Q: What does HSE06+SOC give for holes in the valence band of Na₂CaP₄O₁₂ in P4/nbm?
A: The largest ratio of power factor to scattering time at 900 K is 11 ×10¹⁰ W/(m K² s).

Q: What does HSE06+SOC give for holes in the valence band of W₃MoSe₄S₄ in P-6m2?
A: The maximum power factor per unit relaxation time (PF/τ) for Seebeck magnitudes ≥ 100 μV/K at 300 K is 2.1 ×10¹⁰ W/(m K² s), the maximum power factor per unit relaxation time (PF/τ) for Seebeck magnitudes ≥ 100 μV/K at 600 K is 5.3 ×10¹⁰ W/(m K² s) and the maximum power factor per unit relaxation time (PF/τ) for Seebeck magnitudes ≥ 100 μV/K at 900 K is 17 ×10¹⁰ W/(m K² s).

Task: estimate the HSE06+SOC result for holes in the valence band of W₃Te₂Se₄ in P-6m2.
Answer: largest ratio of power factor to scattering time at 300 K 2.5 ×10¹⁰ W/(m K² s), largest ratio of power factor to scattering time at 600 K 7.3 ×10¹⁰ W/(m K² s) and largest ratio of power factor to scattering time at 900 K 16 ×10¹⁰ W/(m K² s)

Task: estimate the HSE06+SOC result for holes in Bi10O12(SeO4)3 in C2 (remark: The holes are so heavy that they may hop rather than move in bands, which the calculation assumes).
Answer: largest ratio of power factor to scattering time at 300 K 7.1 ×10¹⁰ W/(m K² s), largest ratio of power factor to scattering time at 600 K 8.9 ×10¹⁰ W/(m K² s) and largest ratio of power factor to scattering time at 900 K 10 ×10¹⁰ W/(m K² s)